Ga4SeSTe4 (space group Cm); PET-OMat-S (machine-learned potential); formation energy from the elements: -0.4 eV per atom
SnP$_{2}$O$_{6}$F$_{2}$ (space group No. 147); SevenNet-l3i5+D3(BJ) (machine-learned potential); lowest ω$_{opt}$(Γ) (< 0 if imaginary): 109.8 1/cm
Mg$_{3}$Zn$_{5}$Se$_{4}$Te$_{4}$ (space group No. 6), Li dopant on a Zn site (site 1 of 5), 1 in 10; vdW-DF3-opt2 (remark: doubtful: it includes the strain energy of another functional's geometry); ΔE$_{sub}$: -0.2 eV
In$_{3}$Ga$_{2}$Al$_{2}$P$_{7}$ (space group No. 160), neutral Ga vacancy (site 1 of 2), 42-atom cell; DFT (r2SCAN) (remark: doubtful: the moment doesn't fit the electron count, so bands are partly filled on this k-mesh); net spin magnetization integrated over the cell: 0.556 Bohr magnetons; largest atomic spin magnetic moment: 0.054 Bohr magnetons